DFT results

| Formula | Method | Remark | Rate per path of hopping in the easiest direction (25 °C) [s⁻¹] | Rate per path of hopping in the easiest direction (100 °C) [s⁻¹] | Rate per path of hopping in the easiest direction (250 °C) [s⁻¹] | Rate per path of hopping in the easiest direction (400 °C) [s⁻¹] |
|---|---|---|---|---|---|---|
| individual Co adatom on Ru(0001) at +1.5% (tensile) in-plane biaxial strain | transition-state theory on RPBE with r2SCAN+rVV10's prefactor | not checked against measurements | 7e+07 | 6e+08 | 7e+09 | 2.7e+10 |